{"formula": "interstitial H in amorphous In-Ga-Zn oxide (In:Ga:Zn = 3:2:1)", "case": "charge -1, as a hydroxyl whose O is bonded to Ga at 2.04 Å, In at 2.19 Å, In at 2.27 Å, with the next O 1.81 Å from H", "xc": "r2SCAN meta-GGA", "remark": "a learned potential made the glass; this method's wavenumbers just missed their lab check", "ω(O-H), harmonic stretch [cm-1]": 3357, "d(O–H) [Å]": 0.983, "Bader charge of H [e]": 0.61}
{"formula": "Cu", "sg": "Fm-3m", "case": "freestanding 0.62-nm-thick (111)-oriented thin film, 3 atomic planes, ordered array of 9 N adatoms per nm² on the upper surface", "xc": "r2SCAN meta-GGA", "remark": "the adsorbed layer is unstable against desorbing as molecules", "density of states at the Fermi energy per conductor atom [states/(eV atom)]": 0.400}
{"formula": "thermal ALD of Ru on Ru(0001) from RuF5, then CH3OH", "case": "doses: 10 Pa for 2 s then 100 Pa for 10 s, with 5 s purges", "xc": "a mean-field microkinetic model on rev-vdW-DF2 (worse than guessing on published processes)", "remark": "this model missed its lab check; the film may be impure; by-products leave only because the model's crowding weakens their binding; near this end, the outcome rests on a by-product's vapour pressure, which is very unsure", "bottom of the ALD process temperature window, scan of 50–400 °C [°C]": 150}
{"formula": "an SnS-type monolayer of SnS", "case": "in a form with the polar displacement along the diagonal, on its own relaxed lattice", "xc": "r2SCAN meta-GGA", "remark": "not checked against measurements", "energy relative to the polar phase [meV per 4-atom cell]": 43.77}
{"formula": "Ta-site Zn in amorphous TaN", "case": "mean value over the sites sampled", "xc": "PBEsol on r²SCAN geometries", "remark": "not checked against measurements; a learned potential made the glass; only 1 site gave a value; sites were chosen for an easy hop of the host's atom", "Em (hop into adjacent Ta vacancy) [eV]": 0.12}
{"formula": "Fe3Al2Si4", "sg": "Cmcm", "case": "r2SCAN cell and atomic positions, with b > c > a", "xc": "LAK + Boltzmann transport with a constant relaxation time", "remark": "the same calculation in r2SCAN missed its lab check on Hall coefficients for a constant mean free path; so anisotropic that a polycrystal's value can lie far from the mean; numerically unsure, as it hardly conducts in one direction", "ordinary low-field Hall coefficient RH for B ∥ a at 295 K (negative for electrons) [×10⁻¹⁰ m³/C]": 46.9, "ordinary low-field Hall coefficient RH for B ∥ b at 295 K (negative for electrons) [×10⁻¹⁰ m³/C]": 5.29, "RH (ordinary, B → 0, B ∥ c, T = 295 K, negative if electron-like) [×10⁻¹⁰ m³/C]": 5.79, "orientationally averaged weak-field ordinary Hall coefficient at 295 K [×10⁻¹⁰ m³/C]": 19.3}
{"formula": "GaAs", "sg": "F-43m", "case": "N_As at the (110) APB, with an in-plane translation away from the ideal structure, q = 0", "xc": "HSE06 on r²SCAN geometries (VASP)", "remark": "not checked against measurements; the reference site may not be converged", "ΔE_seg (site adjacent to the fault plane, nearest position, negative = segregation favored) [eV]": 0.363, "segregation energy at the lowest-energy site near the fault (negative = bound) [eV]": -0.194}
{"formula": "gaseous Co(NHSi(NH2)3)Cp", "xc": "PBE0-D3(BJ)//ωB97X-D3(BJ)", "remark": "a ground state's spin is unsure", "energy of the doublet relative to the quartet [kJ/mol]": 9.7}
{"formula": "Si0.5Ge0.5(100)-(2×1), with one H on each dimer atom", "case": "band of the antisymmetric Mo-O stretch of O bonded to Mo (one mode per cell) at the reacting site after the step Si-H* + MoO2Cl2 → Si-MoO2Cl* + HCl, 1.2 nm² cell", "xc": "DFT (PBEsol)", "remark": "one random arrangement of the alloy; the product may have lower forms", "harmonic vibrational frequency [cm-1]": 963}
{"formula": "orthorhombic YPdAl", "case": "structure optimized with r2SCAN, axes chosen so that c > a > b", "xc": "HSE06 hybrid DFT", "ballistic conductance per unit area across the (001) plane [×10¹⁵ S/m²]": 0.292, "ballistic conductance per unit area across the (100) plane [×10¹⁵ S/m²]": 0.359, "ballistic conductance per unit area across the (010) plane [×10¹⁵ S/m²]": 0.394, "ballistic conductance per unit area across the (110) plane [×10¹⁵ S/m²]": 0.407, "ballistic conductance per unit area across the (101) plane [×10¹⁵ S/m²]": 0.360, "ballistic conductance per unit area across the (011) plane [×10¹⁵ S/m²]": 0.389}
{"formula": "intermediate in the gas-phase ligand-exchange reaction TaF5 + Al(C2H5)3 → Ta(C2H5)F4 + Al(C2H5)2F", "case": "singlet, both breaking and forming bonds present", "xc": "ωB97X-D3(BJ)", "S − S(separated reactants) at 298 K and 1 bar [J/(mol K)]": -192.8, "sum of Hirshfeld atomic charges Σq over the fragment from reactant 1 [e]": -0.10}
{"formula": "gas-phase reaction BiMe2(NHtBu) → BiMe2 + NHtBu", "xc": "a collision-limit estimate on ωB97M(2)//PBE0-D3(BJ)", "remark": "not checked against measurements", "log10 k∞ (s⁻¹), upper bound, 200 °C": -4.6, "log10 k∞ (s⁻¹), upper bound, 300 °C": -0.4, "log10 k∞ (s⁻¹), upper bound, 400 °C": 2.6}
{"formula": "wurtzite GaN with Gd on 8.33% of the cation sites", "case": "(0001) film at +1% biaxial strain, one quasi-random Ga44Gd4N48 cell, uniform polarization reversal through the layered hexagonal structure", "xc": "HSE06 on r²SCAN+rVV10 geometries", "remark": "not checked against measurements", "ferroelectric switching energy barrier [meV per formula unit]": 470.0}
{"formula": "B1 MgO with 1 substitutional Be on the Mg sublattice per 16-formula-unit supercell", "case": "(111) film at -1% biaxial strain, space group Cm, pseudocubic axes a ≤ b ≤ c, single domain at 0 K and fixed strain", "xc": "DFT (PBEsol)", "remark": "the same calculation in r2SCAN+rVV10 missed its lab check; r2SCAN+rVV10 misses the rise in permittivity seen in real (Be,Mg)O films", "smallest principal value of the zero-frequency dielectric tensor": 9.82, "principal static dielectric constant ε2 (ε1 ≤ ε2 ≤ ε3)": 10.0, "largest principal static dielectric constant": 10.8}
{"formula": "TiN(100) (clean surface)", "case": "tetrakis(dimethylamido)zirconium adsorbed on a full inhibitor layer of butanethiol (bound by BuSH → C4H9S* + ½ H2; 5.6 per nm²), 1.78 nm² supercell", "xc": "optB88-vdW//r²SCAN+rVV10", "remark": "not checked against measurements; the reference layer relaxed to a lower form", "energy change on adsorption of the intact molecule (negative if bound) [eV]": -0.75}
{"formula": "aqueous conversion of [Sr(NO3)(H2O)8]⁺ (capped square antiprismatic, singlet, ligand bound by 1 O) to [Sr(NO3)(H2O)7]⁺ (capped square antiprismatic, singlet, ligand bound by 2 O)", "case": "balanced by liquid water; ligand, in any protonation state: nitrate", "xc": "ωB97M-V/SMD//B3LYP-D4 with 12 explicit outer waters and a learned potential's vibrations", "remark": "not checked against measurements; unsure by about 10 kJ/mol", "standard Gibbs energy difference (products − reactants) at 25 °C [kJ/mol]": 2.0}
{"formula": "oxygen vacancy in Pt(111)/a-HfO2/Pt(111) stack", "case": "in amorphous HfO2, 7.5 Å from the outermost electrode layer at interface 1, site with 4 Hf nearest neighbours, areal density 9.9×10¹³ cm⁻²", "xc": "r2SCAN meta-GGA", "remark": "one site in one model; the defect moves or rebonds away from this site; includes another atom's leaving its site; includes a wider rearrangement of the stack; a lone defect's would differ; not checked against measurements", "formation energy at the metal gate Fermi level, chemical potential from O2 molecules [eV]": 2.82, "reaction energy for O scavenging from this site by the electrode, interstitial incorporation in its interior (negative = exothermic) [eV]": 3.84}
{"formula": "an O vacancy with added 2 H near the interface of amorphous Al2O3 on amorphous InGaZnO4", "case": "6.6 Å into the amorphous InGaZnO4 from interface 2", "xc": "HSE06 hybrid DFT", "remark": "one site in one model; the passivant doesn't stay bonded at the defect", "net spin magnetic moment in charge state +3 [μB]": 1, "maximum Hirshfeld spin moment on a single atom (In), charge state +3 [μB]": 0.29}
{"formula": "Ge(100)-(2×1), with one H on each dimer atom", "case": "etch step (*Ge)2(*GeH)GeF + HF(g) + H2O(g) → (*Ge)(*GeH)GeF2 + *GeH + H2O(g) (HF breaking the Ge-Ge back bond, with H2O as the proton's relay), 1.28 nm² cell", "xc": "r²SCAN+rVV10", "remark": "not checked against measurements", "co-adsorption energy of the two reactant molecules (negative if bound) [eV]": -1.12, "overall reaction energy (isolated reactants to isolated products) [eV]": 0.00, "relative energy of the adsorbed product state (separated reactants = 0) [eV]": -0.49, "desorption energy E_des of the volatile product [eV]": 0.49}
{"formula": "bare GaP(110)", "case": "reaction Al(CH3)3(g) → Al(CH3)2* + CH3* (dissociative adsorption; Al(CH3)2 goes to the P atom and CH3 to the Ga atom) at two bonded surface atoms (bare Ga and bare P), 1.25 nm² supercell", "xc": "transition-state theory on r²SCAN+rVV10", "remark": "this method missed its lab check on barriers", "log10(kf/s⁻¹) at 400 °C starting from the adsorbed pre-reaction complex": 12.0, "log10(kf/s⁻¹) at 550 °C starting from the adsorbed pre-reaction complex": 12.2, "log10(kf/s⁻¹) at 700 °C starting from the adsorbed pre-reaction complex": 12.3}
{"formula": "polar orthorhombic (Pca21) ZrO2 with Sr on 6.25% of the cation sites and compensating vacancies on 3.12% of the O sites, with the dopants filling adjacent cation planes in turn, normal to the polar phase's b axis", "case": "stress-free, Zr30Sr2O62 cell, single domain, axis 1 the long one and 3 along the polarization as counted from fluorite", "xc": "DFT-LDA", "remark": "not checked against measurements", "C11 [GPa]": 349, "C22 [GPa]": 353, "C33 [GPa]": 365, "C23 [GPa]": 130, "C13 [GPa]": 120, "C12 [GPa]": 146}
{"formula": "AlN", "sg": "P63mc", "case": "PKA on the N sublattice, wurtzite-type, 192-atom supercell at 0 K, one trajectory, recoil atom 4-fold coordinated by Al, launched with 29.7 eV along [-0.79 -0.21 1 -0.34], 40° from head-on with a bonding partner, Al atom 1.5 Å along the launch line and 1.2 Å off it", "xc": "RPBE on r²SCAN geometries", "remark": "not checked against measurements", "stored energy E_stored of the displacement damage after structural relaxation [eV]": 8.95}
{"formula": "a-SiN:H with 20 at.% H (Si44N62H26 model)", "case": "one NH3 molecule, at one cell's bottleneck, in a ring of 7 Si and 7 N atoms, centred 1.45 Å from the nearest atom of the undisturbed glass, closest contact H to H 1.67 Å, at the transition state", "xc": "r²SCAN+rVV10", "remark": "the glass is a bond-switching model; bonds of the glass change; for the intact gas, which may also react with the glass; a lower path may be missing", "7th highest harmonic vibrational wavenumber of the guest in the rigid glass [cm-1]": 750, "8th highest harmonic vibrational wavenumber of the guest in the rigid glass [cm-1]": 580, "9th highest harmonic vibrational wavenumber of the guest in the rigid glass [cm-1]": 480, "10th highest harmonic vibrational wavenumber of the guest in the rigid glass [cm-1]": 330, "11th highest harmonic vibrational wavenumber of the guest in the rigid glass [cm-1]": 290}
{"formula": "the gas-phase dissociative electron attachment e⁻ + CFClI → CFI⁻ + Cl", "xc": "r²SCAN-D4//ωB97X-D3(BJ)", "remark": "not checked against measurements", "thermochemical threshold at 0 K [eV]": 1.17}